| formula | case | theory | remark | result |
|---|---|---|---|---|
| NiCp2/SiH₄ thermal ALD process for NiSi₂ on Si-terminated NiSi₂(111) | doses: 10 Pa for 2 s then 100 Pa for 10 s, with 5 s purges | a mean-field microkinetic model on rev-vdW-DF2 (worse than guessing on published processes) | this model missed its lab check; growth from the precursor alone may be false; the model has no sink for the precursor's carbon, so any that stays limits growth; self-limited growth; the amount may depend on the film's assumed reach | net GPC (Ni, 400 °C) 3.7 atoms/nm²; net GPC (Si, 400 °C) 5.3 atoms/nm² |
| thermal ALD of Ni2Si on Ni-terminated δ-Ni2Si(100) (axes b < a < c) from Ni(iPr-amd)2, then SiHCl3, then H2 | doses: 10 Pa for 2 s then 100 Pa for 10 s then 100 Pa for 10 s, with 5 s purges, iPr-amd: N,N'-diisopropylacetamidinate | a mean-field microkinetic model on r2SCAN+rVV10//rev-vdW-DF2 (worse than guessing on published processes) | this model missed its lab check; growth from the precursor alone may be false; the model has no sink for the precursor's carbon, so any that stays limits growth; no growth of Ni2Si; that may be false, as this functional puts deposition too far uphill | net GPC (Ni, 100 °C) 0.087 atoms/nm²; net GPC (Si, 100 °C) 0.043 atoms/nm² |